DFT results

r2SCAN meta-GGA gives Ni substituting for Zn in LiNbO3-type ZnGeO3 [R3c] (1 in 8) a net spin moment of the cell of 2 μB and a largest spin moment on one atom of 1.668 μB.
DFT (PBEsol) gives a (11-20) slab of CoIr2Zn [No. 160] (6.7 Å slab) a work function of 4.62 eV.
HSE12s predicts that a (100) slab of Al2Ga3N2P3 [No. 119] (7.2 Å slab) has an ionization energy of 5.28 eV.
RPA@r2SCAN gives CdMgO4Zn2 [No. 47] (remark: doubtful: it includes the strain energy of another functional's geometry) a formation energy of -1.85 eV per atom.
rVV10 gives a neutral native Nb interstitial in NbTe5 [No. 63] (periodic cell with 36 atoms) a density of states within about 0.4 eV of the Fermi level of 0.476 states/eV per atom.
HSE06 hybrid DFT predicts that Nb on the Ta site in K3SeTaTe3 [No. 160] (1 out of 4) has a calculated widest gap near the Fermi level of 1.964 eV and a calculated gap between filled and empty levels of 1.964 eV.
r2SCAN meta-GGA gives Na on the W site in orthorhombic P2W (1 out of 12) a lattice constant a of 3.193 Å, a lattice constant b of 11.27 Å, a lattice constant c of 5.011 Å, a mean distance from the doped site to its 7 nearest neighbours of 2.615 Å and a change in volume per atom of 1.571 %.
r2SCAN meta-GGA predicts that S on the P site in IrPZr [No. 62] (1 out of 8) has a substitution energy of 1.38 eV.
r2SCAN meta-GGA predicts that the (101) surface of Ba3Sr4 [I4/mmm] (14.2 Å film) has a surface energy of 0.37 J/m².
PET-MAD-S 1.6 (machine-learned potential) predicts that a (010) slab of HgSSeZn [No. 6] (6.0 Å slab) has a surface energy of 0.31 J/m².
N12 predicts that Al on the Si site in orthorhombic Pt3Si (1 out of 8) has a density of states within about 0.4 eV of the Fermi level of 0.334 states/eV per atom.
DFT-LDA gives the (11-20) surface of MgScCu2Ga2 [P-3m1] (4.2 Å film) a density of states within about 0.2 eV of the Fermi level of 0.659 states/eV per atom.
HSE06 hybrid DFT predicts that Sn on the Zr site in a sheet of PtSSe3Zr (1 out of 6) has a calculated widest gap near the Fermi level of 1.442 eV and a calculated gap between filled and empty levels of 1.442 eV.
r2SCAN meta-GGA predicts that CaLa2Te3 [No. 164] has a volume of 33.7 Å³ per atom.
r2SCAN meta-GGA gives As substituting for S in CsYbS2 [P63/mmc] (1 in 16) a lattice constant a of 4.079 Å, a lattice constant c of 16.00 Å, a mean distance from the doped site to its 3 nearest neighbours of 2.843 Å and a change in volume per atom of 1.120 %.
r2SCAN+SOC predicts that a neutral Cu-on-Ag antisite in Ag2Al3CuW2 [No. 99] (periodic cell with 32 atoms) has a density of states within about 0.4 eV of the Fermi level of 0.544 states/eV per atom.